According to RPBE//rev-vdW-DF2, NH3* → NH2* + H* on Rh(111) precovered with 6.0 N/nm² (lateral cell area: 1.01 nm²) (remark: the layer rearranges into a lower form than its reference; the layer has a lower arrangement that the search missed) has a transition-state energy relative to the separately adsorbed products of 1.06 eV. At the r2SCAN+rVV10//rev-vdW-DF2 level, the reaction HCOOH* → HCOO* + H* on Mo(110) precovered with 6.2 O per nm² (1.12 nm² cell) (remark: the same calculation in rev-vdW-DF2 missed its lab check on clean surfaces' barriers; the barrier may be too high, as the path starts above the reactants' lowest state) shows a transition-state energy relative to the separately adsorbed products of 1.79 eV and a ΔΔE_TS (covered − clean, each vs. gas phase) of 0.48 eV.